Cs$_{6}$Ni$_{5}$F$_{16}$ (space group Cmce)
functional: r²SCAN+U
net magnetization: 0.00 μB/atom

BaAl4O7 (space group C2/c)
functional: r²SCAN
net magnetization: 0.00 μB/atom

FeAs$_{2}$O$_{6}$ (space group P-31m)
functional: r²SCAN+U
net magnetization: 0.00 μB/atom

V$_{2}$FeSi (space group Ama2)
functional: r²SCAN
net magnetization: 0.00 μB/atom

KNa$_{7}$Al$_{8}$Si$_{8}$O$_{32}$ (space group P1)
functional: r²SCAN
net magnetization: 0.00 μB/atom

BaCaCoN2 (space group C2/m)
functional: r²SCAN
net magnetization: 0.00 μB/atom

TlGe$_{3}$SbTe$_{5}$ (space group R3m)
functional: r²SCAN+rVV10
net magnetization: 0.00 μB/atom

NiRhF6 (space group R-3)
functional: r²SCAN+U
net magnetization: 0.38 μB/atom

Ti$_{3}$Ni$_{4}$As$_{4}$ (space group P-43m)
functional: r²SCAN
net magnetization: 0.00 μB/atom

V$_{5}$Se$_{2}$S$_{6}$ (space group C2/m)
functional: r²SCAN
net magnetization: 0.69 μB/atom

Ca$_{2}$LaPt$_{2}$ (space group P2$_{1}$/m)
functional: r²SCAN
net magnetization: 0.00 μB/atom

LiAl5S8 (space group F-43m)
functional: r²SCAN
net magnetization: 0.00 μB/atom

α-PbO2-type GeO2 (space group Pbcn)
functional: r²SCAN
net magnetization: 0.00 μB/atom

rock-salt titanium nitride (space group Fm-3m)
functional: r²SCAN
net magnetization: 0.00 μB/atom

Co$_{2}$ZnGe (space group Fm-3m)
functional: r²SCAN
net magnetization: 0.00 μB/atom

ScSe$_{5}$ (space group P2$_{1}$/c)
functional: r²SCAN
net magnetization: 0.00 μB/atom

ZrSi2-type hafnium digermanide
functional: r²SCAN
net magnetization: 0.00 μB/atom

Sc$_{6}$Ni$_{2}$Ru (space group Immm)
functional: r²SCAN
remark: the magnetic order is undecided
net magnetization: 0.06 μB/atom

Ba$_{3}$NiO$_{4}$ (space group R-3c)
functional: HSE
remark: the magnetic order is undecided
net magnetization: 0.00 μB/atom

Y$_{4}$Ni$_{2}$Zn$_{3}$ (space group P2/m)
functional: r²SCAN
net magnetization: 0.00 μB/atom

Ca$_{2}$RuH$_{4}$ (space group Cmcm)
functional: r²SCAN
net magnetization: 0.00 μB/atom

Nb3Fe3Be2B (space group P-62m)
functional: r²SCAN
net magnetization: 0.00 μB/atom

SrCu$_{3}$Ga$_{2}$ (space group Cmcm)
functional: r²SCAN
net magnetization: 0.00 μB/atom

Mn2RuSi (space group F-43m)
functional: r²SCAN
net magnetization: 0.00 μB/atom